Computed values

At the r2SCAN level, orthorhombic Y6AuIn5 (space group Cmmm) shows an interband ε2 at 0.5 eV of 22, an interband ε2 at 0.75 eV of 25, an interband ε2 at 1 eV of 30, an interband ε2 at 1.25 eV of 35, an interband ε2 at 1.5 eV of 31 and an interband ε2 at 2 eV of 23.

At the r²SCAN+rVV10 level, triclinic C10H11NO4 (space group P-1) shows a K0 of 16 GPa.

At the HSE06 level, triclinic Cr4OF11 (space group P1) shows a calculated band gap of 2.70 eV.

According to r²SCAN shifted to the HSE06 gap+SOC, trigonal NaBiMgCl6 (space group P-31c) has a direct absorption onset at α = 1 μm⁻¹ of 3.95 eV, a calculated absorption threshold measured from the band-gap energy of 0.03 eV, a direct absorption onset at α = 10 μm⁻¹ of 3.95 eV, a coefficient of direct absorption for 589 nm light of 0.00 per μm and a photovoltaic efficiency limit of a 0.5 μm film from direct optical transitions of 0.0 %.

At the r2SCAN level, tetragonal Mg2ZrNi (space group P4mm) shows an optical reflectivity R at 450 nm of 54 %, an optical reflectivity R at 550 nm of 47 %, an optical reflectivity R at 633 nm of 48 % and an optical reflectivity R at 650 nm of 48 %.

At the r2SCAN level, hexagonal Ca2Pd6P3 (space group P-62m) shows a Vzz(Ca) of 1.30 ×10²¹ V/m², a ηQ(Ca) of 0.00, an abs(CQ) for Ca of 1.29 MHz, a frequency of the uppermost Ca NQR line of 0.275 MHz, a Vzz(P) of 0.63 ×10²¹ V/m² and a ηQ(P) of 0.26.

At the r2SCAN level, orthorhombic V6SnGe (space group Amm2) shows a V 3d orbital occupancy per atom of 4.0, a vanadium 3d band centre (filled states only, Fermi level at zero) of -1.60 eV, a Sn 5s orbital occupancy per atom of 1.3, a tin 5s band centre (filled states only, Fermi level at zero) of -8.71 eV, a Sn 5p orbital occupancy per atom of 3.2 and a tin 5p band centre (filled states only, Fermi level at zero) of -3.60 eV.

At the r2SCAN level, orthorhombic Y3Ga3Si (space group Imm2) shows a Fermi-level density of states of 0.44 per eV per atom.

At the r2SCAN level, tetragonal La2Ni4CuSb3 (space group P-4m2) shows a La 5d contribution to N(EF) in states per eV per La atom of 0.55, a La 4f contribution to N(EF) in states per eV per La atom of 0.073, a Ni 3d contribution to N(EF) in states per eV per Ni atom of 0.50, a Cu 3d contribution to N(EF) in states per eV per Cu atom of 0.093, a Sb 5s contribution to N(EF) in states per eV per Sb atom of 0.015 and a Sb 5p contribution to N(EF) in states per eV per Sb atom of 0.26.

At the r2SCAN level, orthorhombic Y2GaAl3 (space group Pmm2) shows a λ at the reflectance dip of 670 nm and a dip reflectivity R_dip of 51 %.

At the r2SCAN level, orthorhombic Ba3Cu2F12 (space group Pnnm) shows a ⟨q_Bader⟩(Ba) of 1.75 e, a ⟨q_Bader⟩(Cu) of 1.75 e and a ⟨q_Bader⟩(F) of -0.73 e.

According to r2SCAN, tetragonal Ti2FeNi (space group P4/mmm) has a Ti magnetic moment of -0.43 μB, a Fe magnetic moment of 1.63 μB and a Ni magnetic moment of 0.11 μB.